First-principles data

compound & space group & method & result \\
\hline
Mg6ZnIn12 & R-3, No. 148 & r2SCAN meta-GGA & Zn quadrupolar coupling constant CQ (absolute value) 6.57 MHz; highest zero-field quadrupole resonance frequency of the Zn nuclei 1.97 MHz \\
Ca6MgGa2 & Immm & r2SCAN meta-GGA & magnetic moment 0.1 μB/atom \\
NaCa2ScTe4 & P2/m, No. 10 & r2SCAN+rVV10 & minimum scandium–tellurium bond distance d_min 2.95 Å; minimum sodium–tellurium bond distance d_min 3.07 Å; minimum calcium–tellurium bond distance d_min 3.09 Å \\
Ti2VPt9 & P4/mmm, No. 123 & r2SCAN meta-GGA & saturation magnetization 0.12 T; spin polarization at EF 40 % \\